DFT results

## a single Mo adatom on W(110) with Au in a quarter of its top layer
r2SCAN+rVV10 results
remark: the added element's arrangement is assumed
shortest interatomic distance to W at the equilibrium adsorption site (lowest in energy): 2.42 angstrom
adatom height at the lowest-energy site, relative to the outermost atom of the clean surface: 1.44 angstrom
net Bader charge at the lowest-energy adsorption site: 0.06 e
abs(m_s) of the adatom from Hirshfeld partitioning, lowest-energy adsorption site: 0.00 μB

## isolated Cu adatom on 2 ML of pseudomorphic W on Mo(110)
r2SCAN+rVV10 results
remark: the added element's arrangement is assumed
shortest interatomic distance to W at the equilibrium adsorption site (lowest in energy): 2.50 angstrom
adatom height at the lowest-energy site, relative to the outermost atom of the clean surface: 1.90 angstrom
net Bader charge at the lowest-energy adsorption site: -0.22 e
abs(m_s) of the adatom from Hirshfeld partitioning, lowest-energy adsorption site: 0.00 μB

## single Ru adatom at the triangular-microfacet B-type step edge of Ru(0001), W-substituted at every third edge site
GGA-PBEsol results
remark: the added element's arrangement is assumed
distance to the nearest W atom at the step's foot: 2.49 angstrom
Bader net atomic charge at the bottom of the step: -0.20 e
magnitude of the Hirshfeld-partitioned spin moment at the step foot: 0.00 μB

## isolated Cu adatom on the clean (001) surface of tetragonal β-Mo2N-type W2N
rev-vdW-DF2 results
remark: the surface is metastable, as it has a lower form
adatom–W bond length (shortest) at the lowest-barrier diffusion transition state: 2.43 angstrom
height h at the TS of the most favorable hop, above the top atom of the clean surface: 2.07 angstrom
Bader charge at the transition state of the lowest-barrier hop: -0.18 e
unsigned Hirshfeld spin moment of the adatom in the transition state for the easiest hop: 0.00 μB

## isolated Rh adatom at an W-alloyed A-type step edge on Rh(111) (W in alternate edge sites)
GGA-PBEsol results
remark: the added element's arrangement is assumed
distance to the nearest W atom at the step's foot: 2.45 angstrom
Bader net atomic charge at the bottom of the step: -0.18 e
magnitude of the Hirshfeld-partitioned spin moment at the step foot: 0.00 μB